Calculated properties

Crystal; Space group; Method; Bulk modulus B [GPa]
Pb2MgSnS4; R-3m; PET-OMAD-S (machine-learned potential); 59